[MACE-MPA-0 (machine-learned potential)] Be3ZnS3Te (Pm) (remark: without LO-TO splitting): top optical phonon = 492 cm⁻¹
[r2SCAN] NaBaAgSnS4 (I-4) (remark: without LO-TO splitting): top optical phonon = 348 cm⁻¹
[HSE06] Li2UO4 (Cmmm) (remark: without LO-TO splitting): top optical phonon = 776 cm⁻¹
[PET-OMat-S (machine-learned potential)] ZrPd2Ge3 (I4/mmm) (remark: without LO-TO splitting): top optical phonon = 292 cm⁻¹
[PBEsol] PbZn2O3 (Immm) (remark: without LO-TO splitting): top optical phonon = 531 cm⁻¹
[PET-MAD-S 1.6 (machine-learned potential)] YHfGe (I4/mmm) (remark: without LO-TO splitting): top optical phonon = 174 cm⁻¹
[HSE06] NbPd (P4/nmm) (remark: without LO-TO splitting): top optical phonon = 239 cm⁻¹
[EAM (force field)] Ti2W3Ni (C2) (remark: doubtful; without LO-TO splitting): top optical phonon = 309 cm⁻¹
[HSE06] VPdGa (P6_3/mmc) (remark: not the ground state; doubtful; without LO-TO splitting): top optical phonon = 239 cm⁻¹
[PBEsol] TiPt2Al5 (I4/mmm) (remark: without LO-TO splitting): top optical phonon = 343 cm⁻¹
[MACE-MPA-0 (machine-learned potential)] BaCaAsH (P6_3mc) (remark: without LO-TO splitting): top optical phonon = 891 cm⁻¹
[rVV10] C12H10Cl2ZnN2O4 (P-1) (remark: without LO-TO splitting): top optical phonon = 3130 cm⁻¹
[PBEsol] Be4ZnTe5 (I-4m2) (remark: without LO-TO splitting): top optical phonon = 524 cm⁻¹
[PBEsol] Li3YAs2 (P-3m1) (remark: without LO-TO splitting): top optical phonon = 453 cm⁻¹
[PET-MAD-S 1.6 (machine-learned potential)] Zn2Pb2AsP2Sb (P1) (remark: without LO-TO splitting): top optical phonon = 326 cm⁻¹
[PET-OMat-S (machine-learned potential)] Mg2Al2CdS6 (C2/m) (remark: without LO-TO splitting): top optical phonon = 382 cm⁻¹
[SevenNet-l3i5+D3(BJ) (machine-learned potential)] Cs2KSnOF5 (I4mm) (remark: without LO-TO splitting): top optical phonon = 690 cm⁻¹
[PET-MAD-S 1.6 (machine-learned potential)] La4RhLi3 (Pmm2) (remark: doubtful: it relaxed to a cell whose proportions differ from the given one's by over 8%; without LO-TO splitting): top optical phonon = 362 cm⁻¹
[GFN1-xTB (tight binding)] SbB4N5 (I-4) (remark: without LO-TO splitting): top optical phonon = 927 cm⁻¹
[LDA] LiHfIrGe (F-43m) (remark: without LO-TO splitting): top optical phonon = 411 cm⁻¹
[PBEsol] LiZrPdIn (P4/nmm) (remark: without LO-TO splitting): top optical phonon = 359 cm⁻¹
[r2SCAN] Ru2FeAl (Fm-3m) (remark: not the ground state; without LO-TO splitting): top optical phonon = 342 cm⁻¹
[PBEsol] Pd8Ge (I4/mmm) (remark: without LO-TO splitting): top optical phonon = 218 cm⁻¹
[Stillinger-Weber (force field)] Cd5Zn2Se2Te5 (R3m) (remark: without LO-TO splitting): top optical phonon = 284 cm⁻¹